GGA-PBEsol gives a 2D form of Bi2O2ClBr (isotropic in-plane strain of -2%) (remark: doubtful) a VBM depth below vacuum of 7.1 eV.

HSE06@PBE predicts that a sheet of Ga2SeS (remark: doubtful) has a VBM depth below vacuum of 6.4 eV.

GGA-PBEsol predicts that a 2D form of SnCdSeTe (isotropic in-plane strain of -1%) (remark: doubtful) has a VBM depth below vacuum of 4.6 eV.

GAM gives a 2D form of Mo2S3Te (remark: doubtful) a VBM depth below vacuum of 6.0 eV.